Calculated properties

formula & space group & case & theory & remark & result \\
\hline
TeAsI & #12 & neutral vacancy on the As sublattice (VAs), 36-atom cell & HISS & doubtful & total spin magnetic moment of the cell 1 μB \\
InTeS & #63 & - & HSE06 & - & calculated E_gap 0.0 eV \\
calcium palladium titanium oxide CaPd3Ti4O12 & #204 & Sb at the Ti position (SbTi), 1 in 8 & HSE06 & - & calculated widest band gap in the vicinity of the Fermi level 2.070 eV; calculated occupied-unoccupied gap 0.000 eV \\
Ge2STe & #26 & - & HSE06 & - & calculated minimum direct band gap 1.127 eV; orientationally averaged effective hole mass (harmonic average) 0.890 m0 \\